First-principles data

r²SCAN+rVV10//rev-vdW-DF2 predicts that O₂ adsorbed on the (101̄5) surface of ruthenium precovered with 2.2 tmm per nm² (1.35 nm² cell, tmm: trimethylenemethane) (remark: the same calculation in rev-vdW-DF2 missed its lab check on clean surfaces; the layer rearranges into a lower form than its reference; an adsorbed state may be short-lived; it may split as it lands; the search may have missed a lower arrangement of the layer) has a surface binding energy of the adsorbate, E_b (negative if bound) of -2.94 eV.